Calculated properties

Crystal  Method  C–C distance at the transition state (breaking bond) [Å]  Modulus of the imaginary harmonic frequency of the transition structure on a rigid slab [cm-1]  net QTAIM charge on the adsorbate in the transition state [e]  Zero-point energy correction to the forward activation energy [eV]
reaction CCCCC* → CCC* + C2* on Al/Cu-terminated θ-CuAl2(101)  rev-vdW-DF2  1.97  430  -3.97  -0.07
OCHCC(O)O* → CC(O)O* + HCO* on Ir(100)  rev-vdW-DF2  1.99  368  -1.04  -0.06
cyclo[CCCCHCHCH]_ad → CCHCHCHCC_ad on the (100) surface of Rh  rev-vdW-DF2  1.94  269  -0.65  -0.08
elementary step CCHCHCHCC* → CCHCHCHC* + C* on RuAl(110) with mixed Al/Ru termination  rev-vdW-DF2  1.87  392  -2.45  -0.07
CHCHC* dissociation into C2H2* and C* on the Al-terminated NiAl(100) surface  rev-vdW-DF2  2.05  216  -3.96  -0.07